Simulation summary

At the PET-OMat-S (machine-learned potential) level, Li2CdSiGe2 (R3m) shows a modulus of rigidity (Hill average) of 22.75 GPa, a VRH Young's modulus of 58.62 GPa, an elastic constant C11 of 76.40 GPa, an elastic constant C12 of 40.20 GPa, an elastic constant C13 of 23.72 GPa and an elastic constant C33 of 88.03 GPa.